Calculations on tetragonal CsRbCaH4 (I4mm) (+4.5% shear deformation between [100] and [001]) with r²SCAN+D4 yield a lowest Γ-point phonon frequency excluding acoustic modes (imaginary reported as negative) of 54.62 cm⁻¹, a direction-averaged optical dielectric constant of 2.928 and a mean long-wavelength refractive index of 1.711.
Calculations on Hf3PtS3Se5 (P3m1) with DFT-LDA (remark: doubtful: the gap is so narrow that the bands may be inverted) yield an electron effective mass m* of 0.49 m_e.
Calculations on cubic Ag4I3Cl (Pm-3m) with HSE06 hybrid DFT (remark: doubtful: it includes the strain energy of another functional's geometry) yield an enthalpy of mixing ΔH_mix from the Fm-3m end members AgCl and AgI of 14.69 meV/atom.
With PET-OMat-S+D3(BJ) (machine-learned potential), we obtain for monoclinic ZrTe2S6 (C2/m) (biaxially strained by -3% in the (001) plane, cell otherwise fixed) (remark: without LO-TO splitting) a highest Γ-point phonon frequency of 320 cm⁻¹.
Calculations on tetragonal MgAg2SiTe4 (I-42m) (biaxially strained by -3% in the (100) plane) with B1WC yield a computed minimum vertical band gap of 1.354 eV.
With DFT (PBEsol), we obtain for trigonal AsTe2 (P-3m1) a volume of 27.0 Å^3/atom.
With MACE-MPA-0+D3(BJ) (machine-learned potential), we obtain for orthorhombic InSbSe3 (Cmc21) (under uniaxial strain of -3% in the [100] direction) a lowest Γ-point phonon frequency excluding acoustic modes (imaginary reported as negative) of 26.84 cm⁻¹.
With SCAN+rVV10, we obtain for orthorhombic BeCd2Zn2Se5 (Imm2) (remark: doubtful: it includes the strain energy of another functional's geometry) a formation enthalpy of -0.72 eV per atom.
With HSE06 hybrid DFT, we obtain for rhombohedral Nb2Ru3Co (R-3m) a computed band gap of 0.00 eV.
Calculations on ScHfCuZn (P4mm) with r2SCAN meta-GGA yield a N(E) within ~0.2 eV of E_F of 0.941 states/eV per atom, a Drude plasma energy ħω_p averaged over directions of 3.522 eV, a basal-plane Drude plasma energy ħω_p of 3.350 eV, a free-carrier plasma energy in the c direction of 3.843 eV, a ρ_0λ averaged over transport directions of 14.53 10⁻¹⁶ Ω m² and a bulk resistivity × MFP, basal plane of 17.17 10⁻¹⁶ Ω m².
With PET-OMat-S (machine-learned potential), we obtain for orthorhombic ZrTiNbPd (Cmm2) a Γ-point frequency of the computational cell's topmost phonon branch of 244.4 cm⁻¹.
With HSE06 hybrid DFT, we obtain for rhombohedral Pb2Hg2SeTe3 (R-3m) a computed band gap of 0.00 eV.
Calculations on La3Au3BiSbPH3 (R3) with rMS-RPBEl yield a hole conductivity effective mass (directional harmonic mean) of 0.179 m_e and an enthalpy of mixing ΔH_mix from the R3 end members La3Au3Bi2SbH3 and La3Au3SbP2H3 of -2.120 meV/atom.
With PET-OMat-S (machine-learned potential), we obtain for orthorhombic Nb3VSn2 (Amm2) a lowest Γ-point phonon frequency excluding acoustic modes (imaginary reported as negative) of 93.88 cm⁻¹.
Calculations on tetragonal TaNbAu (P4/nmm) (constrained to the TaNbPd lattice) with DFT (PBEsol) yield a computed band gap of 0.00 eV.
With r2SCAN meta-GGA, we obtain for cubic CuAl3 (Pm-3n) an electron-phonon coupling constant λ of 0.812 and an electron mean free path λ (300 K) of 6.222 nm.